Simulation summary

- adsorbed MoF5 on Si-terminated Mo3Si(110) carrying 7.4 pre-adsorbed Cl per nm², 1.35 nm² cell: r²SCAN+rVV10//rev-vdW-DF2 (remark: the same calculation in rev-vdW-DF2 missed its lab check on clean surfaces; the layer rearranges into a higher form than its reference, and a lower one may exist; it may split as it lands; an adsorbed state may be short-lived) adsorption energy relative to that on the clean surface (positive = destabilized) 1.57 eV